First-principles data

amorphous SiO2 with 4.1 OH per nm², surface O atom (bonded to Si, and to Sb of the adsorbate; 0.4 Å below the adsorbate-free surface's top heavy atom; one of 2 alike) beside the adsorbed product of the step O-H* + O-SbCl2* → (O)2SbCl* + HCl (earlier: SbCl3 binds at O-H and loses Cl as HCl), coverage 0.69 per nm² | r2SCAN ΔSCF on r2SCAN+rVV10 geometries (remark: its lab check passed, but had no case like this; one small patch, and a learned potential made the glass; the surface is metastable, as it has a lower form; the product may have lower forms; less sure, as electrons probably drifted into a level that the hole pulls down) | BE(O 1s) relative to E_vac of the surface prior to adsorption (single-line experimental calibration): 537.42 eV | O 1s BE shift from the substrate signal: -0.79 eV | O 1s final-state shift vs. the substrate line: -0.50 eV
O-covered W(110) (0.50 ML, threefold sites, 2×1), surface O atom (bonded to 3 W, and to Hf of the adsorbate; 0.1 Å above the adsorbate-free surface's top heavy atom; one of 2 alike) beside reacted HfCl4 (split into Cl3Hf (on O and W) and Cl (on W)), coverage 0.88 per nm² | r2SCAN ΔSCF on r2SCAN+rVV10 geometries (remark: its lab check passed, but had no case like this; other products may be lower) | BE(O 1s) relative to the Fermi edge with single-line experimental calibration: 531.14 eV
Mo(110)/a-Al₂O₃/Mo(110) (+6.2 O/nm²), O atom (bonded to 3 Al at 1.76 to 1.83 Å; 2.5 Å from the defect's centre; 3.3 Å into the amorphous Al2O3 from the electrode's outer plane) at an O vacancy (3.7 Å into the amorphous Al2O3 from the electrode's outer plane) in a stack | r2SCAN ΔSCF (remark: atoms' shifts narrowly missed their lab check; one small model of the interface; the stack has a lower, rebuilt form; the oxide's binding energies are probably too high) | O 1s CEBE (zero at EF, scale calibrated to one measured line): 532.11 eV
Ir(111) with one fcc-bound O atom per four top-layer Ir atoms (2×2 periodicity), O atom (in OS; bonded to S) of reacted SOCl2 (split into ClOS (on Ir and O) and Cl (on Ir)), coverage 0.98 per nm² | r2SCAN ΔSCF on r2SCAN+rVV10 geometries (remark: other products may be lower) | BE(O 1s) relative to the Fermi edge with single-line experimental calibration: 530.70 eV